DFT results

With HSE06, we obtain for F6 Hf1 Mg1 [#148] a computed direct gap Eg^dir of 9.92 eV.
Calculations on Rb2ThF6 [P-62m] with r²SCAN+rVV10 yield an E_f of -3.92 eV per atom.
With r²SCAN+rVV10, we obtain for Hg1 Rb6 Te4 [#186] a magnetization M of 0.00 μ_B/atom.
With derived from perturbation theory for the dielectric response (r²SCAN), we obtain for Pd1 S1 Se1 [#19] a maximum principal refractive index n_max of 4.03 and a mean Born dynamical charge on Pd of -0.54 e.